Computed values

Q: What does rev-vdW-DF2//r²SCAN+rVV10 give for AlMe3 adsorbed on a free monolayer of MoS2, with one top S in 16 missing (molecular adsorption, coverage 0.72 nm⁻²) (remark: not checked against measurements; counts from the monomer, though the vapour can be largely dimers)?
A: The adsorption energy E_ads (negative = exothermic) is -0.60 eV.